PET-OMAD-S (machine-learned potential) predicts that rhombohedral Pb$_7$S$_5$Se$_2$ (space group R3m) has a lowest optical phonon at the zone centre (negative if imaginary) of 24.01 cm⁻¹. DFT (r2SCAN) predicts that monoclinic PbTi$_4$O$_9$ (lead titanium oxide) (space group C2) has a lowest optical phonon at the zone centre (negative if imaginary) of 44.76 cm⁻¹. PET-OMat-S (machine-learned potential) predicts that rhombohedral Pb$_3$Zn$_2$S$_2$Se$_3$ (space group R3m) has a lowest optical phonon at the zone centre (negative if imaginary) of -36.82 cm⁻¹. DFT-PBEsol gives cubic intermetallic IrCoZnGa (space group F$\bar{4}$3m) a lowest optical phonon at the zone centre (negative if imaginary) of 170.2 cm⁻¹. Stillinger-Weber (force field) gives orthorhombic ordered Cd$_{0.25}$Hg$_{0.25}$Zn$_{0.5}$Se (space group Amm2) a lowest optical phonon at the zone centre (negative if imaginary) of 54.88 cm⁻¹. PET-OMat-S (machine-learned potential) gives Nb3Mo3RuRh (space group Pmm2) a lowest optical phonon at the zone centre (negative if imaginary) of 108.7 cm⁻¹. DFT-PBEsol predicts that Ba2Pb2As2O (space group I4/mmm) (on the lattice of Ba2Ca2As2O) has a lowest optical phonon at the zone centre (negative if imaginary) of -88.60 cm⁻¹. DFT (r2SCAN) predicts that orthorhombic intermetallic Sr$_2$Au (space group Pnnm) (+2.4% biaxial strain in the (010) plane) has a lowest optical phonon at the zone centre (negative if imaginary) of 18.29 cm⁻¹. EAM (force field) gives W2CuAl (space group Pmmm) a lowest optical phonon at the zone centre (negative if imaginary) of -58.71 cm⁻¹. DFT (r2SCAN) gives CrMoNi8 (space group P4/m) a lowest optical phonon at the zone centre (negative if imaginary) of 158.1 cm⁻¹. DFT (r2SCAN) predicts that tetragonal magnesium indium selenide (space group I422) has a lowest optical phonon at the zone centre (negative if imaginary) of -157.0 cm⁻¹. hybrid DFT (HSE06) gives tetragonal indium bismuthide (space group P4/nmm) (+1.5% shear strain between [100] and [001]) a lowest optical phonon at the zone centre (negative if imaginary) of 41.49 cm⁻¹. PET-OMat-S (machine-learned potential) gives V2TaSn (space group Cmcm) a lowest optical phonon at the zone centre (negative if imaginary) of 87.00 cm⁻¹. PET-OMat-S (machine-learned potential) gives Ga7P5As2 (space group R3m) a lowest optical phonon at the zone centre (negative if imaginary) of 39.91 cm⁻¹, a mean lattice thermal conductivity at 300 K of 29.48 W/(m K), a lattice thermal conductivity across the c axis at 300 K of 34.13 W/(m K), a lattice thermal conductivity along the c axis at 300 K of 20.20 W/(m K) and a mean lattice thermal conductivity at 300 K with a single isotope of each element of 30.53 W/(m K). PET-OMat-S (machine-learned potential) gives hexagonal intermetallic ScCu$_2$In$_3$ (space group P6/mmm) a lowest optical phonon at the zone centre (negative if imaginary) of -61.74 cm⁻¹. DFT-PBEsol predicts that Sr2SnF8 (space group C2/m) has a lowest optical phonon at the zone centre (negative if imaginary) of 90.46 cm⁻¹, a mean electronic relative permittivity of 2.236 and a long-wavelength refractive index (mean over directions) of 1.495. DFT-PBEsol predicts that Pd7Hg (space group Fm-3m) has a lowest optical phonon at the zone centre (negative if imaginary) of 83.93 cm⁻¹. DFT-PBEsol gives hexagonal Al$_4$SiC$_4$ (space group P6$_3$mc) a lowest optical phonon at the zone centre (negative if imaginary) of 80.50 cm⁻¹. DFT-PBEsol gives orthorhombic Ga$_3$AlPBi$_3$ (space group Amm2) a lowest optical phonon at the zone centre (negative if imaginary) of 22.36 cm⁻¹. r2SCAN+D3(BJ) predicts that monoclinic ordered Hf$_{0.5}$Ti$_{0.5}$Se$_3$ (space group Pm) (on the lattice of HfTiS6) has a lowest optical phonon at the zone centre (negative if imaginary) of 58.94 cm⁻¹. DFT-PBEsol predicts that tetragonal K$_5$AuO$_2$S (space group P4/mmm) has a lowest optical phonon at the zone centre (negative if imaginary) of 48.96 cm⁻¹, a mean electronic relative permittivity of 3.140 and a long-wavelength refractive index (mean over directions) of 1.772. PET-OMat-S (machine-learned potential) predicts that Nb2CrMn (space group Fm-3m) (-2% uniaxial strain along [001]) has a lowest optical phonon at the zone centre (negative if imaginary) of 224.8 cm⁻¹. GFN1-xTB (tight binding) gives cubic tungsten triselenide (space group Im$\bar{3}$) (-3% biaxial strain in the (001) plane) a lowest optical phonon at the zone centre (negative if imaginary) of 94.10 cm⁻¹. GAM gives orthorhombic In$_5$Sb$_3$Se$_3$ (space group Pmm2) a lowest optical phonon at the zone centre (negative if imaginary) of 30.30 cm⁻¹.